4H-SiC (P6_3mc), O–Sc complex (O(C)–Sc(Si)), at the h site of C and the k site of Si, spin moment 0 μB in charge state +1 and 1 μB in charge state 0 | HISS + one-dimensional multiphonon theory with HSE06 coupling (remark: the carrier changes its orbital on the way; from an extrapolated curve; near or past the s-wave limit, so it only shows fast capture; such values missed their lab check badly, and real capture can be far faster) | electron trapping cross-section at 300 K, direct multiphonon mechanism, trap charge +1 before capture 8.9e-14 cm²